Simulation summary

Compound & Symmetry & Method & Result & measured \\
\hline
SrLaMnNbO6 & P21 & r2SCAN meta-GGA & density 5.93 g/cm^3; formation energy with respect to competing phases -25 meV atom⁻¹; energy of cohesion 6.35 eV atom⁻¹ & - \\
Sc5CO5 & C2/m & r2SCAN meta-GGA & density 4.01 g/cm^3; formation energy with respect to competing phases 57 meV atom⁻¹; energy of cohesion 6.91 eV atom⁻¹; DOS at the Fermi level 0.18 per eV per atom & - \\
Ti2NbGe2 (titanium niobium germanide) & P4/mbm & r2SCAN meta-GGA & density 6.87 g/cm^3; formation energy with respect to competing phases 19 meV atom⁻¹; energy of cohesion 5.39 eV atom⁻¹; DOS at the Fermi level 0.47 per eV per atom & - \\
TiGeSi & C2/c & r2SCAN meta-GGA & density 5.52 g/cm^3; formation energy with respect to competing phases 96 meV atom⁻¹; energy of cohesion 4.85 eV atom⁻¹; DOS at the Fermi level 0.36 per eV per atom & - \\
intermetallic Ba4Ag3In & Pmm2 & r2SCAN meta-GGA & density 5.45 g/cm^3; formation energy with respect to competing phases 28 meV atom⁻¹; energy of cohesion 2.71 eV atom⁻¹; DOS at the Fermi level 0.62 per eV per atom & - \\
ThW2SiC & Cmcm & r2SCAN meta-GGA & density 12.59 g/cm^3; formation energy with respect to competing phases -36 meV atom⁻¹; energy of cohesion 7.26 eV atom⁻¹; DOS at the Fermi level 0.36 per eV per atom & - \\
ilmenite-type manganese metastannate & - & r2SCAN+U & density 6.08 g/cm^3; formation energy with respect to competing phases 1 meV atom⁻¹ & - \\
K3BrCl2 & P-3m1 & optB86b-vdW & density 2.32 g/cm^3; formation energy with respect to competing phases 3 meV atom⁻¹ & - \\
Zr4FePt & I422 & r2SCAN meta-GGA & density 8.59 g/cm^3; formation energy with respect to competing phases 60 meV atom⁻¹; energy of cohesion 5.93 eV atom⁻¹; DOS at the Fermi level 0.99 per eV per atom & - \\
Al2Ti4CO & Pmma & r2SCAN meta-GGA & density 4.27 g/cm^3; formation energy with respect to competing phases 8 meV atom⁻¹; energy of cohesion 5.77 eV atom⁻¹; DOS at the Fermi level 0.46 per eV per atom & - \\
Y3Te4 & R3m & vdW-DF-cx & density 5.75 g/cm^3; formation energy with respect to competing phases 90 meV atom⁻¹; DOS at the Fermi level 0.28 per eV per atom & - \\
FeCo4 & I4/m & r2SCAN meta-GGA & density 8.80 g/cm^3; formation energy with respect to competing phases 84 meV atom⁻¹; energy of cohesion 4.72 eV atom⁻¹; DOS at the Fermi level 0.68 per eV per atom & - \\
D88 pentatitanium trisilicide & - & r2SCAN meta-GGA & density 4.38 g/cm^3; formation energy with respect to competing phases -37 meV atom⁻¹; energy of cohesion 5.48 eV atom⁻¹; DOS at the Fermi level 0.49 per eV per atom & density 4.3 g/cm³ \\
intermetallic Sc3Al & P63/mmc & vdW-DF-cx & density 3.19 g/cm^3; formation energy with respect to competing phases -12 meV atom⁻¹; DOS at the Fermi level 1.49 per eV per atom & - \\
Sb2TeS2 & R-3m & r2SCAN+rVV10 & density 5.35 g/cm^3; formation energy with respect to competing phases 110 meV atom⁻¹; energy of cohesion 2.97 eV atom⁻¹ & - \\
Ba3Se2S & P-3m1 & r2SCAN+rVV10 & density 4.77 g/cm^3; formation energy with respect to competing phases 4 meV atom⁻¹; energy of cohesion 4.94 eV atom⁻¹ & - \\
AlAg2BSe4 & I-4 & r2SCAN+rVV10 & density 5.49 g/cm^3; formation energy with respect to competing phases 33 meV atom⁻¹; energy of cohesion 3.81 eV atom⁻¹ & - \\
Pd5InAs (palladium indium arsenide) & P4/mmm & r2SCAN meta-GGA & density 10.53 g/cm^3; formation energy with respect to competing phases -41 meV atom⁻¹; DOS at the Fermi level 0.16 per eV per atom & - \\
BaTa4O6 (barium tantalum oxide) & P4/mmm & r2SCAN meta-GGA & density 11.10 g/cm^3; formation energy with respect to competing phases 18 meV atom⁻¹; energy of cohesion 7.30 eV atom⁻¹; DOS at the Fermi level 0.17 per eV per atom & - \\
TiV2O4 & Fd-3m & r2SCAN+U & density 4.59 g/cm^3; formation energy with respect to competing phases -3 meV atom⁻¹ & - \\
intermetallic Ho4PtCu3 & Im-3m & r2SCAN meta-GGA & density 10.78 g/cm^3; formation energy with respect to competing phases 28 meV atom⁻¹; DOS at the Fermi level 0.51 per eV per atom & - \\
PaVO5 (protactinium vanadium oxide) & Pma2 & r2SCAN+U & density 6.37 g/cm^3; formation energy with respect to competing phases -26 meV atom⁻¹ & - \\
ordered Mg0.5Zn0.5S & P-4m2 & r2SCAN meta-GGA & density 3.03 g/cm^3; formation energy with respect to competing phases 31 meV atom⁻¹; energy of cohesion 3.57 eV atom⁻¹ & - \\
Tm3Ru2Ge3 (thulium ruthenium germanide) & Cmcm & DFT (PBEsol) & density 10.21 g/cm^3; formation energy with respect to competing phases -7 meV atom⁻¹; DOS at the Fermi level 0.39 per eV per atom & - \\